Calculated properties

HSE06 gives the thallium copper zirconium selenide TlCuZrSe₃ (#63) a calculated band gap of 1.05 eV.